First-principles data

Within r²SCAN ΔSCF on r²SCAN+rVV10 geometries, a C atom (in C3H6O2; bonded to 2 O and C, and to C of the surface) of reacted EtCOOH (turned into C4H9O2 (with CH3 from the slab, on Si)) on α-cristobalite SiO2(101) with 2.4 OSiMe3 and 2.4 OH per nm² (coverage 0.61 per nm²) (remark: not checked against measurements; one of several forms of this termination; other products may be lower) is found to have a core-level C 1s binding-energy shift (relative to C bonded to 2 O and C in gaseous EtCOOH) of -2.37 eV, an initial-state part of the C 1s shift (relative to C bonded to 2 O and C in gaseous EtCOOH) of -0.87 eV and a final-state (screening) part of the C 1s shift (relative to C bonded to 2 O and C in gaseous EtCOOH) of -1.50 eV.